NbSi2 (space group P6222) / PBEsol + defect scattering theory (remark: not checked against measurements; this defect holds the excess only below a site fraction of about 4e-16 at 400 °C) / off-stoichiometry residual resistivity coefficient per at.% Nb excess, for Nb-rich material with V_Si vacancies at low defect concentration: 145 uOhm cm